{"compound": "(CH3)3CNH2_ads on ruthenium (0001)", "method": "rev-vdW-DF2", "shortest bond from adsorbate N to surface Ru [Å]": 2.23, "longest C-C bond length within the adsorbate [Å]": 1.54, "C-N bond length within the adsorbate [Å]": 1.51}